Computed values

With r2SCAN+U, we obtain for Au$_{2}$InNiO$_{6}$ (C2/c, no. 15) an average volume per atom of 11.9 Å³ per atom. With DFT-r2SCAN, we obtain for Ag$_{2}$Co$_{2}$La$_{5}$ (Cmce, no. 64) an average volume per atom of 26.6 Å³ per atom.